Compound  Case  Functional  Remark  Quadrupole coupling C_Q of ¹⁷O [MHz]  Field-gradient asymmetry η
InGaZnO₄ (amorphous, low density, 5.24 g/cm³)  O atom (bonded to 1 In and 2 Zn; 3.17 Å from the defect) at interstitial H (charge +1; as a hydroxyl; nearest metals Zn at 2.4 Å, In at 2.6 Å, Zn at 2.6 Å, Zn at 2.8 Å and In at 2.9 Å)  DFT (r2SCAN)  such values missed their lab check; a learned potential made the glass  5.21  0.30